According to DFT (LDA), Co4Ni3Cu (Pmmm) (+1.5% uniaxial strain along [010]) has a unit-cell edge length a of 3.382 Å, a unit-cell parameter b of 3.565 Å, a unit-cell parameter c of 6.770 Å, a crystallographic density Dx of 9.668 g/cm³, an average nearest-neighbor distance of 2.385 Å and a smallest first-neighbour distance of cobalt of 2.382 Å.
At the DFT-PBE level, O9Ru2SnSr3 (P4/mmm) (+1% isotropic strain within the (110) plane) shows a unit-cell edge length a of 4.024 Å, a unit-cell parameter c of 12.20 Å, a crystallographic density Dx of 6.119 g/cm³, an average nearest-neighbor distance of 2.164 Å, a smallest first-neighbour distance of ruthenium of 1.974 Å and a maximum distance from Ru to its first-shell neighbors of 2.012 Å.